Calculated properties

According to LDA, a bilayer of α-In2Se3-type In2Te3 (fourfold side down) midway between AbBcA BcCaB and AbBcA CaAbC stacking (sites lettered from the bottom, anions in capitals) (remark: not checked against measurements; rough, as the gap is nearly or fully closed; a layer's own planes slip at some shifts, so it may keep its form only by symmetry) has an energy relative to AbBcA BcCaB stacking of 48.08 meV per unit cell, an interlayer spacing between the facing atomic planes of 3.157 Å and an electrostatic potential step (vacuum above minus below) of -1469.8 mV.